Zr3As2(100) [Pnma], 10.5 Å film | WC | electronic density of states near the Fermi level (within about 0.2 eV): 0.909 states/eV per atom
Cu6Al(11-20) [R-3m], 3.9 Å film | r2SCAN+D3(BJ)-ATM | electronic density of states near the Fermi level (within about 0.2 eV): 0.363 states/eV per atom
BaIrNiAs2 [I-4m2], (100) surface, 4.0 Å film | DFT-HSE06 | electronic density of states near the Fermi level (within about 0.2 eV): 0.567 states/eV per atom
Heusler GdCu2In(110), 9.3 Å film | DFT-PBEsol | electronic density of states near the Fermi level (within about 0.2 eV): 0.714 states/eV per atom | spin polarization near the Fermi level: -14.98 % | largest single-site spin moment (m_max): 6.990 Bohr magnetons
Co3Cu2 [R-3m], (10-11) surface, 6.4 Å film | optB88-vdW | electronic density of states near the Fermi level (within about 0.2 eV): 1.053 states/eV per atom | spin polarization near the Fermi level: -71.01 % | largest single-site spin moment (m_max): 1.822 Bohr magnetons
Fe4ZnGa [C2/m], (010) surface, 6.0 Å film | DFT-r2SCAN | electronic density of states near the Fermi level (within about 0.2 eV): 0.557 states/eV per atom | spin polarization near the Fermi level: -37.00 % | largest single-site spin moment (m_max): 2.932 Bohr magnetons
Pt8Ag(100) [I4/mmm], 10.1 Å film | DFT-r2SCAN | electronic density of states near the Fermi level (within about 0.2 eV): 1.118 states/eV per atom
InGa3, (100) film, about 8 Å thick ({110} on the underlying tetragonal axes), with Sn for the outermost Ga | AM05 | electronic density of states near the Fermi level (within about 0.2 eV): 0.467 states/eV per atom
YRhGa(010) [Pnma], 6.4 Å film | DFT (LDA) | electronic density of states near the Fermi level (within about 0.2 eV): 0.556 states/eV per atom
CoCu2Al4(100) [C2/m], 12.5 Å film | BEEF-vdW | electronic density of states near the Fermi level (within about 0.2 eV): 0.518 states/eV per atom
Ni2Se3 [R-3c] | OFR2 | electronic density of states near the Fermi level (within about 0.2 eV): 0.585 states/eV per atom
Fe2Ni [Pnma], (001) surface, 11.3 Å film | BEEF-vdW | electronic density of states near the Fermi level (within about 0.2 eV): 1.013 states/eV per atom | spin polarization near the Fermi level: -70.56 % | largest single-site spin moment (m_max): 2.943 Bohr magnetons